First-principles data

[DFT (PBEsol)] isolated Ti adatom at the A-type step (square microfacet) of Cu(111) (remark: the same calculation in r2SCAN+rVV10 missed its lab check on barriers; the adatom is metastable, as it's lower once it enters or rearranges the surface): migration barrier on the upper terrace, by hopping = 0.006 eV, migration barrier along the step bottom, by hopping = 0.237 eV, activation energy for hopping down over the step edge, starting at the upper edge = 0.953 eV, Ehrlich-Schwoebel (ES) barrier, hopping mechanism, as descent saddle minus terrace saddle = 0.947 eV, step-down diffusion barrier via atomic exchange, relative to the upper-edge site = 0.287 eV, EES (exchange), descent saddle relative to terrace saddle = 0.280 eV
[harmonic transition-state theory on optB88-vdW//rev-vdW-DF2] bond-breaking step RhCl(CO)2* → Rh(CO)2* + Cl* on aluminum-precovered rhodium (111), 11.9 Al nm⁻², 1.01 nm² cell (remark: the same calculation in rev-vdW-DF2 missed its lab check on clean surfaces' barriers; a bond is so stretched that an adsorbate may be little more than its pieces; an adsorbed state may be short-lived; it may split as it lands; the search may have missed a lower arrangement of the layer; may be too fast, as any rise to the separated fragments isn't counted): base-10 logarithm of the forward reaction rate constant in s⁻¹ at 200 °C = 11.8, base-10 logarithm of the forward reaction rate constant in s⁻¹ at 300 °C = 11.9, base-10 logarithm of the forward reaction rate constant in s⁻¹ at 400 °C = 12.0
[RPBE on rescaled r2SCAN geometries] AlTi2C (P63/mmc, no. 194), bound N–vacancy pair, with the vacancy on the C site,, N next to 6 Ti, including the vacancy's formation, N taken from NH3 with release of H2, removed C referred to the pure element (remark: not checked against measurements): energy of solution ΔE_sol (ZPE not included) = -0.71 eV, ZPE-corrected solution energy (ZPE from r2SCAN) = -1.11 eV
[rev-vdW-DF2] reaction Ni(dmap)2* → Ni(dmap)* + dmap* on Al/Ni-terminated NiAl(110) precovered with 12.2 Al per nm², 1.64 nm² cell, dmap: 1-dimethylamino-2-propoxide (remark: the saddle is mainly another motion than the bond's breaking; DFT didn't follow the whole path; further bonds break past the saddle): Ni–N distance in the transition state, breaking bond = 2.05 Å, rigid-slab imaginary frequency at the first-order saddle point, given as a positive number = 49 cm^-1, Bader charge on the adsorbate in the transition state (net) = -1.06 e, change in forward activation energy on including zero-point energy = -0.02 eV